Calculated properties

Within MACE-MPA-0 (machine-learned potential), N substituting for O (site 4 of 6) in CdZn5O6 (space group P3m1) (1 in 18) is found to have a substitution energy E_sub of 3.9 eV.
A (100) film of HfTiO4 (about 12 Å thick (on the ordered crystal's own axes), with Te for the outermost O) was studied in r2SCAN meta-GGA, where its electron affinity (EA) equals 4.6 eV.
A W_Nb center in HfNbCN (space group R3m) (1 out of 7) was studied in SevenNet-l3i5 (machine-learned potential), where its substitution energy E_sub equals 1.9 eV.
A Ga_Sn center (next to 4 S and 2 Se) in ordered SnS₁.₂₅Se₀.₇₅ (space group R3m) (doped with 12.5% gallium) was studied in WC (remark: doubtful: the moment doesn't fit the electron count, so bands are partly filled on this k-mesh), where its calculated gap between the highest occupied and lowest unoccupied levels equals 0.000 eV.
The (112̄0) surface of tantalum nitride (space group P6̄m2) (8.7 Å thin film) was studied in DFT-LDA, where its surface energy per unit area equals 3.6 J/m^2.
Within DFT (PBEsol), the (100) surface of SrCuNiAs₂ (space group I4̄m2) (8.3 Å thin film) is found to have a surface energy per unit area of 1.0 J/m^2.
Within DFT (PBE), Fe₂CoNi (space group P4/mmm) is found to have a C44 of 106.6 GPa and a maximum local spin moment of 2.761 μ_B.
The (100) surface of rutile VO2 (space group P42/mnm) (11.4 Å film) was studied in r2SCAN+rVV10 (remark: doubtful: it includes the strain energy of another functional's geometry), where its surface energy per unit area equals 1.0 J/m^2.